When the reaction Pt(CH3)3(Cp)* → Pt(CH2)(CH3)2(Cp)* + H* on Si-terminated PtSi(011) (axes b < a < c) precovered with 5.7 Cl per nm² (1.58 nm² cell) is calculated with harmonic transition-state theory on r2SCAN+rVV10//rev-vdW-DF2 (remark: the same calculation in rev-vdW-DF2 missed its lab check on clean surfaces' barriers; the surface itself rearranges; the layer rearranges into a higher form than its reference, and a lower one may exist; may be too fast, as any rise to the separated fragments isn't counted), the log10(k1/s⁻¹), forward step, T = 200 °C is -18.2, the log10(k1/s⁻¹), forward step, T = 300 °C is -13.1, the log10(k1/s⁻¹), forward step, T = 400 °C is -9.5 and the log10 of the unblocked reaction probability per gas-surface encounter at 300 °C (no blocking by the layer) is -27.0. When *Si₂H₆ → *SiH₃SiH₂ + *H on Mo(110) predosed with iodine to 6.2 atoms nm⁻² (1.12 nm² cell) is calculated with harmonic transition-state theory on optB88-vdW//rev-vdW-DF2 (remark: the same calculation in rev-vdW-DF2 missed its lab check on clean surfaces' barriers; it may split as it lands; the saddle is mainly another motion than the bond's breaking; may be too fast, as any rise to the separated fragments isn't counted; a reactant or product has no intact minimum), the log10(k1/s⁻¹), forward step, T = 200 °C is 9.4, the log10(k1/s⁻¹), forward step, T = 300 °C is 9.6 and the log10(k1/s⁻¹), forward step, T = 400 °C is 9.8. When the reaction Mo(PF3)6* → Mo(PF3)5* + PF3* on Si-terminated tetragonal MoSi2(112) precovered with 3.6 I per nm² (1.65 nm² cell) is calculated with harmonic transition-state theory on rev-vdW-DF2 (remark: this method missed its lab check on clean surfaces' barriers; the surface itself rearranges; only an estimate, as no saddle converged; may be too fast, as any rise to the separated fragments isn't counted), the log10(k1/s⁻¹), forward step, T = 200 °C is -21.1, the log10(k1/s⁻¹), forward step, T = 300 °C is -15.6, the log10(k1/s⁻¹), forward step, T = 400 °C is -11.8 and the log10 of the unblocked reaction probability per gas-surface encounter at 300 °C (no blocking by the layer) is -28.2. When the dissociation of adsorbed AlH(CH₃)Cl into adsorbed AlHCl and CH₃ on the Al-terminated NiAl(100) surface is calculated with harmonic transition-state theory on RPBE//rev-vdW-DF2, the log10(k1/s⁻¹), forward step, T = 200 °C is 7.6, the log10(k1/s⁻¹), forward step, T = 300 °C is 8.4, the log10(k1/s⁻¹), forward step, T = 400 °C is 9.0, the log10 of the reverse rate coefficient in s⁻¹ per surface site at 300 °C, for unit coverages of the reacting species is 5.2 and the log10 of the reactive uptake coefficient per gas-surface collision at T = 300 °C is 0.0. We ran harmonic transition-state theory on rev-vdW-DF2 on the reaction Ir(C2H4)2(acac)* → Ir(C2H4)(acac)* + C2H4* on Ir(211) precovered with 1.6 acac per nm² (1.82 nm² cell, acac: acetylacetonate) (remark: this method missed its lab check on clean surfaces' barriers; the layer has a lower arrangement that the search missed; the barrier may be too high, as the path starts above the reactants' lowest state; the layer rearranges into a higher form than its reference, and a lower one may exist; the search may have missed a lower arrangement of the layer; DFT didn't follow the whole path; may be too fast, as any rise to the separated fragments isn't counted) and found that its log10(k1/s⁻¹), forward step, T = 200 °C is 6.5, its log10(k1/s⁻¹), forward step, T = 300 °C is 7.5, its log10(k1/s⁻¹), forward step, T = 400 °C is 8.3 and its log10 of the unblocked reaction probability per gas-surface encounter at 300 °C (no blocking by the layer) is 0.0. We ran harmonic transition-state theory on optB88-vdW//rev-vdW-DF2 on the reaction CH3CH(CH3)OH* → CH3C(CH3)OH* + H* on Ru(0001) precovered with 2.9 tmm per nm² (1.02 nm² cell, tmm: trimethylenemethane) (remark: the same calculation in rev-vdW-DF2 missed its lab check on clean surfaces' barriers; may be too fast, as any rise to the separated fragments isn't counted) and found that its log10(k1/s⁻¹), forward step, T = 200 °C is -4.6, its log10(k1/s⁻¹), forward step, T = 300 °C is -2.0, its log10(k1/s⁻¹), forward step, T = 400 °C is -0.2 and its log10 of the unblocked reaction probability per gas-surface encounter at 300 °C (no blocking by the layer) is -14.0. When the surface reaction SiF₄_ad → SiF₃_ad + F_ad on Si-terminated TaSi₂(101̄2) in the presence of 3.9 coadsorbed Cl per nm² (1.53 nm² cell) is calculated with harmonic transition-state theory on RPBE//rev-vdW-DF2, the log10(k1/s⁻¹), forward step, T = 200 °C is 2.2, the log10(k1/s⁻¹), forward step, T = 300 °C is 3.8, the log10(k1/s⁻¹), forward step, T = 400 °C is 5.0, the log10 of the reverse rate coefficient in s⁻¹ per surface site at 300 °C, for unit coverages of the reacting species is 4.4 and the log10 of the unblocked reaction probability per gas-surface encounter at 300 °C (no blocking by the layer) is -12.1. We ran harmonic transition-state theory on r2SCAN+rVV10//rev-vdW-DF2 on SiH₂Cl₂* dissociating to SiHCl₂* + H* on Co/Si-terminated CoSi(100) at 2.6 acac/nm² (1.56 nm² cell, acac: acetylacetonate) (remark: the same calculation in rev-vdW-DF2 missed its lab check on clean surfaces' barriers; it may split as it lands; the slab's lower magnetic state isn't used) and found that its log10(k1/s⁻¹), forward step, T = 200 °C is 12.3, its log10(k1/s⁻¹), forward step, T = 300 °C is 12.2 and its log10(k1/s⁻¹), forward step, T = 400 °C is 12.1. When the reaction RhCl(CO)2* → Rh(CO)2* + Cl* on Rh(211) precovered with 7.5 CO per nm² (1.07 nm² cell) is calculated with harmonic transition-state theory on rev-vdW-DF2 (remark: this method missed its lab check on clean surfaces' barriers; may be too fast, as any rise to the separated fragments isn't counted), the log10(k1/s⁻¹), forward step, T = 200 °C is 6.2, the log10(k1/s⁻¹), forward step, T = 300 °C is 7.4 and the log10(k1/s⁻¹), forward step, T = 400 °C is 8.2. We ran harmonic transition-state theory on optB88-vdW//rev-vdW-DF2 on the reaction AlH(N(CH3)2)* → Al(N(CH3)2)* + H* on Al-terminated D023-ZrAl3(110) (remark: the same calculation in rev-vdW-DF2 missed its lab check on barriers) and found that its log10(k1/s⁻¹), forward step, T = 200 °C is 6.2, its log10(k1/s⁻¹), forward step, T = 300 °C is 7.4, its log10(k1/s⁻¹), forward step, T = 400 °C is 8.3 and its log10 of the reverse rate coefficient in s⁻¹ per surface site at 300 °C, for unit coverages of the reacting species is 10.8. When the reaction CH2CCCCH* → CH2CCC* + CH* on Co/Si-terminated CoSi2(110) is calculated with harmonic transition-state theory on optB88-vdW//rev-vdW-DF2 (remark: the same calculation in rev-vdW-DF2 missed its lab check on barriers; the surface itself rearranges), the log10(k1/s⁻¹), forward step, T = 200 °C is 1.7, the log10(k1/s⁻¹), forward step, T = 300 °C is 3.8, the log10(k1/s⁻¹), forward step, T = 400 °C is 5.3 and the log10 of the reverse rate coefficient in s⁻¹ per surface site at 300 °C, for unit coverages of the reacting species is 4.7. When the reaction AlH2(iPr-amd)* → AlH2* + iPr-amd* on Al/Cu-terminated θ-CuAl2(101) (iPr-amd: N,N'-diisopropylacetamidinate) is calculated with harmonic transition-state theory on RPBE//rev-vdW-DF2 (remark: the reactant is unbound in this method, so this means little), the log10(k1/s⁻¹), forward step, T = 200 °C is 0.0, the log10(k1/s⁻¹), forward step, T = 300 °C is 2.1 and the log10(k1/s⁻¹), forward step, T = 400 °C is 3.6. When the reaction Hf(HN(CH3)2)(N(CH3)2)2Cp(NH)* → Hf(N(CH3)2)2Cp(NH)* + HN(CH3)2* on Hf/N-terminated HfN(100) is calculated with harmonic transition-state theory on optB88-vdW//rev-vdW-DF2 (remark: the same calculation in rev-vdW-DF2 missed its lab check on barriers; the barrier may be far too high, as the path may not begin at the reactant's lowest pose; no saddle, as the path falls straight to the products), the log10(k1/s⁻¹), forward step, T = 200 °C is 3.1, the log10(k1/s⁻¹), forward step, T = 300 °C is 4.6, the log10(k1/s⁻¹), forward step, T = 400 °C is 5.7 and the log10 of the reverse rate coefficient in s⁻¹ per surface site at 300 °C, for unit coverages of the reacting species is -1.3. When the reaction Ta(CH₃)₃Cl₂* + H* → Ta(CH₃)₂Cl₂* + CH₄* on Al-terminated Al₃Ta(110) precovered with 17.2 H per nm² (1.4 nm² cell) is calculated with harmonic transition-state theory on r2SCAN+rVV10//rev-vdW-DF2 (remark: the same calculation in rev-vdW-DF2 missed its lab check on clean surfaces' barriers; the surface itself rearranges; the layer rearranges into a higher form than its reference, and a lower one may exist; the barrier may be too high, as the path starts above the reactants' lowest state; the search may have missed a lower arrangement of the layer; may include a further rebuilding of the surface; may be too fast, as any rise to the separated fragments isn't counted), the common logarithm of the rate constant of the forward reaction in s⁻¹ per site, at 200 °C and unit coverages is -19.2, the common logarithm of the rate constant of the forward reaction in s⁻¹ per site, at 300 °C and unit coverages is -13.5 and the common logarithm of the rate constant of the forward reaction in s⁻¹ per site, at 400 °C and unit coverages is -9.5. We ran harmonic transition-state theory on rev-vdW-DF2 on the surface reaction SiCl₄* → SiCl₃* + Cl* on NiSi (111), Ni/Si-terminated, carrying 1.9 EtCp per nm² beforehand (1.54 nm² cell) (remark: this method missed its lab check on clean surfaces' barriers; may be too fast, as any rise to the separated fragments isn't counted) and found that its log10(k1/s⁻¹), forward step, T = 200 °C is 7.0, its log10(k1/s⁻¹), forward step, T = 300 °C is 7.9, its log10(k1/s⁻¹), forward step, T = 400 °C is 8.6 and its log10 of the unblocked reaction probability per gas-surface encounter at 300 °C (no blocking by the layer) is -4.1. We ran harmonic transition-state theory on rev-vdW-DF2 on the reaction (Cp)* + O* → cyclo[CCHCHCHCH]* + OH* on Pt(111) (remark: this method missed its lab check on barriers) and found that its common logarithm of the rate constant of the forward reaction in s⁻¹ per site, at 200 °C and unit coverages is -2.9, its common logarithm of the rate constant of the forward reaction in s⁻¹ per site, at 300 °C and unit coverages is -0.1, its common logarithm of the rate constant of the forward reaction in s⁻¹ per site, at 400 °C and unit coverages is 1.9 and its log10 of the reverse rate coefficient in s⁻¹ per surface site at 300 °C, for unit coverages of the reacting species is 6.3. When the reaction Cu(hfac)(cod)* + O* → Cu(cod)* + CF3C(O)2CHC(CF3)O* on Cu(111) (cod: 1,5-cyclooctadiene, hfac: hexafluoroacetylacetonate) is calculated with harmonic transition-state theory on rev-vdW-DF2 (remark: this method missed its lab check on barriers; the saddle is only one stage's, and another may be higher; a lower minimum lies just before the saddle; DFT didn't follow the whole path), the common logarithm of the rate constant of the forward reaction in s⁻¹ per site, at 200 °C and unit coverages is 13.0, the common logarithm of the rate constant of the forward reaction in s⁻¹ per site, at 300 °C and unit coverages is 13.1 and the common logarithm of the rate constant of the forward reaction in s⁻¹ per site, at 400 °C and unit coverages is 13.1. When MoO₂Cl₂(ads) → MoOCl₂(ads) + O(ads) on Si-terminated Mo₃Si(110), N(CH₃)₂-precovered at 3.7 nm⁻² (1.35 nm² cell) is calculated with harmonic transition-state theory on RPBE//rev-vdW-DF2 (remark: the layer rearranges into a higher form than its reference, and a lower one may exist; the search may have missed a lower arrangement of the layer; may be too fast, as any rise to the separated fragments isn't counted; the reactant is unbound in this method, so this means little), the log10(k1/s⁻¹), forward step, T = 200 °C is 7.9, the log10(k1/s⁻¹), forward step, T = 300 °C is 8.8 and the log10(k1/s⁻¹), forward step, T = 400 °C is 9.5. When the reaction Al(N(CH3)2)3Cl* → Al(N(CH3)2)2Cl* + N(CH3)2* on Al/Cu-terminated η2-CuAl(001) (axes b < c < a) is calculated with harmonic transition-state theory on RPBE//rev-vdW-DF2 (remark: DFT didn't follow the whole path), the log10(k1/s⁻¹), forward step, T = 200 °C is 6.0, the log10(k1/s⁻¹), forward step, T = 300 °C is 7.3, the log10(k1/s⁻¹), forward step, T = 400 °C is 8.2 and the log10 of the reverse rate coefficient in s⁻¹ per surface site at 300 °C, for unit coverages of the reacting species is 1.7. We ran harmonic transition-state theory on RPBE//rev-vdW-DF2 on the reaction Ta(CH3O)3(NH2)* + H* → Ta(CH3O)2(NH2)* + CH3OH* on N-terminated ε-TaN(10-11) (remark: a much lower path may exist; only an estimate, as no saddle converged) and found that its common logarithm of the rate constant of the forward reaction in s⁻¹ per site, at 200 °C and unit coverages is -8.6, its common logarithm of the rate constant of the forward reaction in s⁻¹ per site, at 300 °C and unit coverages is -4.4, its common logarithm of the rate constant of the forward reaction in s⁻¹ per site, at 400 °C and unit coverages is -1.4 and its log10 of the reverse rate coefficient in s⁻¹ per surface site at 300 °C, for unit coverages of the reacting species is 6.9. We ran harmonic transition-state theory on rev-vdW-DF2 on SiFN(CH₃)₂(ads) → N(CH₃)₂(ads) + SiF(ads) on C54-TiSi₂(131), Si/Ti-terminated, Miller indices referred to axes a < b < c (remark: this method missed its lab check on barriers) and found that its log10(k1/s⁻¹), forward step, T = 200 °C is 9.4, its log10(k1/s⁻¹), forward step, T = 300 °C is 10.1, its log10(k1/s⁻¹), forward step, T = 400 °C is 10.6 and its log10 of the reverse rate coefficient in s⁻¹ per surface site at 300 °C, for unit coverages of the reacting species is 11.1. When Hf(CH₃O)* + CH₃* formation from Hf(CH₃O)(CH₃)* on the (210) plane of HfSi with a terminating Si layer (unit cell edges b < c < a) is calculated with harmonic transition-state theory on rev-vdW-DF2 (remark: this method missed its lab check on barriers), the log10(k1/s⁻¹), forward step, T = 200 °C is -3.1, the log10(k1/s⁻¹), forward step, T = 300 °C is -0.3, the log10(k1/s⁻¹), forward step, T = 400 °C is 1.6 and the log10 of the reverse rate coefficient in s⁻¹ per surface site at 300 °C, for unit coverages of the reacting species is 9.8. We ran harmonic transition-state theory on optB88-vdW//rev-vdW-DF2 on the surface reaction SiH₃SiH(a) → SiH₃(a) + SiH(a) on (Sc,Si)-terminated ScSi(010) in the c < a < b axis convention (remark: the same calculation in rev-vdW-DF2 missed its lab check on barriers; the saddle has no imaginary mode on a rigid slab) and found that its log10(k1/s⁻¹), forward step, T = 200 °C is 9.3, its log10(k1/s⁻¹), forward step, T = 300 °C is 9.9, its log10(k1/s⁻¹), forward step, T = 400 °C is 10.4 and its log10 of the reverse rate coefficient in s⁻¹ per surface site at 300 °C, for unit coverages of the reacting species is 5.5. We ran harmonic transition-state theory on RPBE//rev-vdW-DF2 on Cl atom transfer from adsorbed Al(CH₂CHCH₂)Cl₂ to the Al-terminated Ni₂Al₃(101̄1) surface, leaving Al(CH₂CHCH₂)Cl* and found that its log10(k1/s⁻¹), forward step, T = 200 °C is 11.8, its log10(k1/s⁻¹), forward step, T = 300 °C is 12.0, its log10(k1/s⁻¹), forward step, T = 400 °C is 12.1, its log10 of the reverse rate coefficient in s⁻¹ per surface site at 300 °C, for unit coverages of the reacting species is 7.4 and its log10 of the reactive uptake coefficient per gas-surface collision at T = 300 °C is 0.0. We ran harmonic transition-state theory on r2SCAN+rVV10//rev-vdW-DF2 on the reaction Ni(CO)* → Ni* + CO* on Ni-terminated δ-Ni2Si(100) (axes b < a < c) precovered with 5.7 CO per nm² (1.05 nm² cell) (remark: the same calculation in rev-vdW-DF2 missed its lab check on clean surfaces' barriers; the surface itself rearranges; no saddle, and the path may rise further; may be too fast, as any rise to the separated fragments isn't counted) and found that its log10(k1/s⁻¹), forward step, T = 200 °C is 1.7, its log10(k1/s⁻¹), forward step, T = 300 °C is 3.5 and its log10(k1/s⁻¹), forward step, T = 400 °C is 4.7. When SiHCl₃(ads) → SiCl₃(ads) + H(ads) on Si-terminated NiSi₂(111), PF₃-precovered at 1.7 nm⁻² (1.15 nm² cell) is calculated with harmonic transition-state theory on rev-vdW-DF2 (remark: this method missed its lab check on clean surfaces' barriers; may be too fast, as any rise to the separated fragments isn't counted), the log10(k1/s⁻¹), forward step, T = 200 °C is 8.5, the log10(k1/s⁻¹), forward step, T = 300 °C is 9.2, the log10(k1/s⁻¹), forward step, T = 400 °C is 9.6 and the log10 of the unblocked reaction probability per gas-surface encounter at 300 °C (no blocking by the layer) is -3.3. When the reaction Ru(chd)(CO)2* → Ru(chd)(CO)* + CO* on Al/Ru-terminated RuAl(110) (chd: 1,3-cyclohexadiene) is calculated with harmonic transition-state theory on r2SCAN+rVV10//rev-vdW-DF2 (remark: the same calculation in rev-vdW-DF2 missed its lab check on barriers; no saddle was found on the path; the slab's lower magnetic state isn't used), the log10(k1/s⁻¹), forward step, T = 200 °C is 12.3, the log10(k1/s⁻¹), forward step, T = 300 °C is 12.5, the log10(k1/s⁻¹), forward step, T = 400 °C is 12.8 and the log10 of the reverse rate coefficient in s⁻¹ per surface site at 300 °C, for unit coverages of the reacting species is 8.6.